rVV10 gives C10H24P2O4 [C2/m, no. 12] (+2% axial strain along [001] at fixed cross-section) (remark: doubtful) a direction-averaged hole mass mh (harmonic mean) of 3.101 m_e.

revTPSS predicts that NaSb [P2_1/c, no. 14] has a direction-averaged hole mass mh (harmonic mean) of 0.700 m_e.

mTASK predicts that Ga5Al3Se7S [P3m1] (at 2 GPa) has a direction-averaged hole mass mh (harmonic mean) of 1.046 m_e.

HSE06+D3 predicts that C4H4I2 [P-1, no. 2] (remark: doubtful) has a direction-averaged hole mass mh (harmonic mean) of 2.807 m_e.